First-principles data

Ni5O8 (F-43m)
functional: DFT-PBEsol
atomic volume: 9.7 Å^3/atom

CrSi2 (Fddd, #70), +1.12% shear strain between [010] and [100]
functional: DFT-PBEsol
remark: doubtful
calculated band gap: 0.00 eV
measured: unstrained CrSi2 (C40, P6222): band gap = 0.35 eV (thermal gap, resistivity and Hall effect)

ScGaF6 (R-3, #148)
functional: evGW@r2SCAN
calculated direct band gap: 13.06 eV

Ti2V6C4AsP3 (Cm, #8)
functional: DFT (LDA)
average DOS within approximately ±0.4 eV of the Fermi level: 0.416 states/eV per atom

Re7Fe (Fm-3m, #225)
functional: DFT-r2SCAN
remark: doubtful
shear modulus (VRH average): 164.4 GPa
aggregate Young's modulus Y (VRH): 425.7 GPa
C11: 485.4 GPa
C12: 275.8 GPa
C44: 222.3 GPa
polycrystalline Poisson's ratio ν (Hill average): 0.295

NaSnBi (P63mc, #186), on the lattice of NaSnSb
functional: PBEsol+SOC
average DOS within approximately ±0.2 eV of the Fermi level: 0.193 states/eV per atom

Na3ReO4 (Imm2, #44)
functional: DFT-PBEsol
mass density: 4.220 g cm⁻³
mean NN distance: 2.004 angstrom
a: 6.290 angstrom
cell length b: 8.256 angstrom
length of lattice vector c: 4.838 angstrom
average distance from the Na site to its first coordination shell: 2.330 angstrom

Mn8N (Fm-3m, #225)
functional: MACE-MPA-0 (machine-learned potential)
shear modulus (VRH average): 62.55 GPa
aggregate Young's modulus Y (VRH): 165.7 GPa
C11: 204.2 GPa
C12: 133.9 GPa
C44: 91.95 GPa
polycrystalline Poisson's ratio ν (Hill average): 0.325

Y2Mn2Ga2B (C2/m), +1% biaxial strain in the (100) plane
functional: PET-OMAD-S (machine-learned potential)
atomic volume: 16.5 Å^3/atom

Zr3Ta3In2 (I4mm, #107)
functional: DFT-r2SCAN
average DOS within approximately ±0.2 eV of the Fermi level: 0.744 states/eV per atom
shear modulus (VRH average): 54.79 GPa
aggregate Young's modulus Y (VRH): 143.4 GPa
C11: 227.0 GPa
C12: 69.58 GPa
C13: 98.91 GPa

Ta4Ru5Al (P4/mmm, #123)
functional: PET-OMat-S (machine-learned potential)
B_0: 233 GPa

Ti5Ni3 (Im-3m, #229)
functional: DFT-r2SCAN
polycrystalline Poisson's ratio ν (Hill average): 0.433
isotropic aggregate V_P: 5.380 km/s
polycrystalline shear wave velocity: 1.847 km/s
Debye temperature from elastic constants: 259.4 K